First-principles data

| formula | space group | case | theory | remark | substitution energy [eV] |
|---|---|---|---|---|---|
| Au6MgBa2Si | R-3m | Ag_Au, site fraction 1/18 | r2SCAN | - | 0.66 |
| CuAg3Co3Ir | P-4m2 | In_Ir, site fraction 1/4 | PBEsol | - | -1.16 |
| 1T-ZrTe2 | P-3m1 | Pd_Zr, site fraction 1/9 | r²SCAN+SOC | doubtful: it includes the strain energy of another functional's geometry | 3.06 |
| AuMg2Ba | R3m | Pd_Au, site fraction 1/8 | PET-OMAD-S (machine-learned potential) | - | 0.12 |
| NbIr | P4/mmm | V substituting for Nb, 1 in 16 | HSE06 | - | -0.09 |
| MnFrSb | P4/nmm | Ge_Sb, site fraction 1/8 | r²SCAN+rVV10 | - | 1.52 |
| ZrO2 | P42/nmc | Zn substituting for Zr, 1 in 8 | PBEsol | - | 10.42 |
| CdRb4Cl6 | R-3c | Na_Rb (8-fold site), site fraction 1/16 | PET-MAD-S 1.6 (machine-learned potential) | - | 0.86 |
| CdGeO3 perovskite | - | Si_Ge, site fraction 1/8 | PET-OMat-S (machine-learned potential) | - | -2.36 |
| Mo2NbSi6 | C222 | Hf_Mo, site fraction 1/8 | HSE06 | doubtful: it includes the strain energy of another functional's geometry | 0.20 |
| GaTi8C4 | C2/m | Ta_Ti (site 2 of 2), site fraction 1/16 | HSE06 | doubtful: it includes the strain energy of another functional's geometry | 0.16 |
| palmierite-type Nb2Ba3O8 | - | Ta_Nb, site fraction 1/4 | rVV10 | doubtful: it includes the strain energy of another functional's geometry | -0.89 |
| VZr2Se6 | - | Sb_Se in a sheet, site fraction 1/24 | HSE06 | doubtful: it includes the strain energy of another functional's geometry | 0.88 |
| HfTi2NbN4 | P4mm | B substituting for N (next to 1 Hf, 4 Nb and 1 Ti), 1 in 16 | HSE06 | doubtful | 0.99 |
| Zr3Ta3Al2C4 | P3m1 | Sn substituting for Al (next to 6 Al, 3 Ta and 3 Zr), 1 in 6 | HSE06 | - | -0.18 |
| Rh7Sc4Ge6 | Im-3m | Mg_Sc, site fraction 1/8 | r²SCAN-L | doubtful: it includes the strain energy of another functional's geometry | 1.40 |
| L21 AlFe2Mn | - | Co_Mn, site fraction 1/8 | SevenNet-l3i5 (machine-learned potential) | not the ground state | 0.21 |
| Hf4PdGa | P4/mcc | Au substituting for Pd, 1 in 4 | r2SCAN | - | 0.31 |
| hexagonal GeSb4Te7 | P-3m1 | Pd substituting for Ge, 1 in 4 | HSE06 | doubtful: it includes the strain energy of another functional's geometry | -0.10 |
| Sn6Cu5Au | R-3 | In_Sn, site fraction 1/12 | r2SCAN | - | -0.19 |
| Cu4O3 | I41/amd | W substituting for Cu (4-fold site), 1 in 16 | r²SCAN+D3(BJ)-ATM | doubtful: it includes the strain energy of another functional's geometry | -0.06 |
| 1T-TiS2 | P-3m1 | Rh substituting for Ti, 1 in 9 | LDA | doubtful: it includes the strain energy of another functional's geometry | 3.01 |
| HgRb2GeSe4 | I-4 | Sr_Rb (8-fold site), site fraction 1/8 | PBEsol+D3 | doubtful: it includes the strain energy of another functional's geometry | -0.39 |
| Cs3Bi2Br9 | P-3m1 | Cl substituting for Br (next to 1 Bi), 1 in 18 | r2SCAN | - | -0.25 |